Calculated properties

Q: What does HSE06 give for Al4Ir5Hf (space group No. 123) (remark: doubtful: it includes the strain energy of another functional's geometry)?
A: The formation energy is -1.20 eV per atom.

In experiments on GeTe (R3m) at ambient pressure, the refractive index is 6.
Q: What does mBEEF give for gamma-GeTe (space group Pnma) (at 4 GPa) (remark: doubtful)?
A: The RI at 589 nm is 3.157 and the k at 589 nm is 6.721.

Task: estimate the HSE06 result for Al6NiRhCo4 (space group No. 44) (uniaxially strained by -0.5% along [001]).
Answer: net magnetization 0.29 Bohr magnetons per atom

Task: estimate the RPA@r2SCAN result for YRu3AlSn (space group P-6m2) (remark: doubtful: it includes the strain energy of another functional's geometry).
Answer: formation energy -0.26 eV per atom

Q: What does HSEsol give for Sn9Si7 (space group No. 156) (P = 2 GPa)?
A: The DOS near EF (about ±0.4 eV) is 0.110 states/eV per atom.

Measurements on unstrained AlAs (F-43m) find a static permittivity of 10.06 (300 K).
Q: What does PBEsol give for WZ AlAs (under uniaxial strain of +2% in the [0001] direction, other dimensions fixed)?
A: The static dielectric constant is 11.7.

Q: What does HSE06+D3 give for C6H5AsO3 (space group P21/m) (at 1 GPa)?
A: The calculated direct gap Eg,dir is 3.223 eV.

Q: What does r2SCAN give for HfNiGe (space group P21/m)?
A: The shortest interatomic distance involving Ni is 2.396 angstrom.